DFT results

One impact of a neutral 50 eV Ar atom on Br-terminated Si(100)-(2×1) (one Br per dimer atom) (incident at 30° from the normal, on a line that passes 1.73 Å from Br 2.1 Å above the top and 1.54 Å from Si 1.2 Å below the top, slab at 0 K, depths below the host's highest atom, negative above it) was studied in r2SCAN molecular dynamics (remark: one trajectory, not a mean), where its instantaneous separation r between the projectile and its nearest neighbour at 0.8 fs equals 3.88 Å, its instantaneous separation r between the projectile and its nearest neighbour at 5 fs equals 3.36 Å, its instantaneous separation r between the projectile and its nearest neighbour at 9.2 fs equals 2.85 Å, its instantaneous separation r between the projectile and its nearest neighbour at 13.4 fs equals 2.37 Å, its instantaneous separation r between the projectile and its nearest neighbour at 17.8 fs equals 2.00 Å and its instantaneous separation r between the projectile and its nearest neighbour at 22.6 fs equals 1.86 Å. One impact of a neutral 25 eV Kr atom on pristine monoclinic HfO<sub>2</sub>(-111) (incidence along the normal, b = 1.69 Å to O at the top and b = 0.10 Å to Hf at depth 0.9 Å below the top, aimed 0.1 Å from the highest Hf atom, slab at 0 K, depths referenced to the host's highest atom, positive below, negative above) was studied in r2SCAN molecular dynamics (remark: one trajectory, not a mean), where its instantaneous separation r between the projectile and its nearest neighbour at 1.3 fs equals 4.02 Å, its instantaneous separation r between the projectile and its nearest neighbour at 9.8 fs equals 3.45 Å, its instantaneous separation r between the projectile and its nearest neighbour at 18.4 fs equals 2.90 Å, its instantaneous separation r between the projectile and its nearest neighbour at 27 fs equals 2.44 Å, its instantaneous separation r between the projectile and its nearest neighbour at 35.7 fs equals 2.00 Å and its instantaneous separation r between the projectile and its nearest neighbour at 43.3 fs equals 1.71 Å. One impact of a neutral 15 eV Ar atom on reconstructed clean β-Si<sub>3</sub>N<sub>4</sub>(0001) (θ = 0° from the surface normal, impact parameter b = 1.78 Å (N, depth 0.8 Å) and 0.46 Å (Si, depth 1.9 Å), T<sub>slab</sub> = 0 K, depth = 0 at the topmost host atom, negative above) was studied in r2SCAN molecular dynamics (remark: one trajectory, not a mean), where its instantaneous separation r between the projectile and its nearest neighbour at 1.3 fs equals 3.42 Å, its instantaneous separation r between the projectile and its nearest neighbour at 8.9 fs equals 2.88 Å, its instantaneous separation r between the projectile and its nearest neighbour at 16.7 fs equals 2.44 Å, its instantaneous separation r between the projectile and its nearest neighbour at 24.9 fs equals 2.14 Å, its instantaneous separation r between the projectile and its nearest neighbour at 35.3 fs equals 1.74 Å and its instantaneous separation r between the projectile and its nearest neighbour at 37.8 fs equals 1.77 Å. One impact of a neutral 50 eV Ar atom on molybdenum (110) with 0.5 monolayer of adsorbed oxygen in threefold hollow sites, forming a (2×1) superstructure (target at 0 K, bombarded at normal incidence, line of incidence 0.72 Å from O (1.1 Å above the surface) and 0.97 Å from Mo (0.1 Å deep), depth zero at the highest host atom, negative on the vacuum side) was studied in r2SCAN molecular dynamics (remark: one trajectory, not a mean), where its instantaneous separation r between the projectile and its nearest neighbour at 0.8 fs equals 3.30 Å, its instantaneous separation r between the projectile and its nearest neighbour at 5 fs equals 2.67 Å, its instantaneous separation r between the projectile and its nearest neighbour at 9.2 fs equals 2.06 Å, its instantaneous separation r between the projectile and its nearest neighbour at 13.6 fs equals 1.56 Å, its instantaneous separation r between the projectile and its nearest neighbour at 18.5 fs equals 1.39 Å and its instantaneous separation r between the projectile and its nearest neighbour at 26 fs equals 1.52 Å.